Simulation summary

Hf2CrMn2Fe [C2/m] was studied in PBEsol, where its bulk modulus B equals 194 GPa.
Ge2 Sr1 Zn2 [P-3m1] was studied in PET-OMat-S (machine-learned potential), where its E_f equals -0.2 eV atom⁻¹.